{"compound": "anatase titanium dioxide", "space_group": "#141", "system": "Zn_Ti, charge 0, atom: Zn with 5 O at 1.94 to 2.15 Å, part of the defect", "method": "r2SCAN ΔSCF", "remark": "such values missed their lab check, which had only other elements; metastable, as the same atoms form a lower defect", "Zn 2p binding energy minus that of zinc substituting for titanium in charge state -2 [eV]": 0.47, "initial-state contribution to the Zn 2p core-level shift relative to substitutional Zn on the Ti site in charge state -2 [eV]": 0.53, "final-state relaxation contribution to the Zn 2p BE shift (reference: Zn on the Ti sublattice at charge -2) [eV]": -0.06}
{"compound": "SiHCl3* → SiCl3* + H* on Si-terminated C54-TiSi2(111) with preadsorbed C6H6 at 1.7 nm⁻²", "system": "slab cell with a surface area of 1.82 nm²", "method": "rev-vdW-DF2", "remark": "this method missed its lab check on clean surfaces' barriers; an adsorbed state may be short-lived; no saddle, as the path falls straight to the products; the top lies below the separated reactants or products", "top of the proposed energy profile, referenced to the adsorbed reactant [eV]": -0.02}
{"compound": "N on O's site with added H near the interface of amorphous HfO2 on amorphous In3GaZn2O8", "system": "0.5 Å into the amorphous In3GaZn2O8 from interface 1", "method": "r2SCAN", "remark": "one site in one model; the passivant doesn't stay bonded at the defect; not checked against measurements", "energy gain on capture of a free H atom (positive if bound) without change of the charge state +1 [eV]": 4.03}
{"compound": "bare Si0.5Ge0.5(100) surface, buckled-dimer p(2×2) phase", "system": "etch step (*Ge)(*Si)(*SiI)GeI → (*Ge)(*Si)GeI2 + *Si (I moving from its neighbour; once the site has reacted with 1 I2), A_cell = 1.22 nm²", "method": "r2SCAN+rVV10", "remark": "this method missed its lab check on barriers; a higher saddle may lie on the way; one random arrangement of the alloy; other bonds change too; the saddle covers only a later part of the step", "activation energy [eV]": 0.40}